Calculated properties

At the r²SCAN molecular dynamics level, the recoil ejection of F from the surface of rearranged form of fluorinated wurtzite ZnO(10-10), with F (one trajectory with 6.042 eV imparted along the outward normal to the topmost atom, F, held to the surface by 2 F-Zn bonds, 1.34 nm² surface cell at 0 K) shows a height of the F atom above its initial position at 7.07 fs of 0.54 Å, a height of the F atom above its initial position at 15.2 fs of 1.07 Å, a height of the F atom above its initial position at 23.36 fs of 1.51 Å, a height of the F atom above its initial position at 35.31 fs of 2.04 Å and a height of the F atom above its initial position at 49.54 fs of 2.57 Å.